| formula | symmetry | method | result |
|---|---|---|---|
| monoclinic Ba3CeCr2O9 | #5 | r2SCAN+U | energy above the convex hull 67 meV/atom; theoretical density 6.48 g cm⁻³ |
| rhombohedral Cu3Te3Tl | #148 | r2SCAN+rVV10 | imaginary part of the dielectric constant due to interband transitions at 3 eV 8.6; imaginary part of the dielectric constant due to interband transitions at 5 eV 9.2 |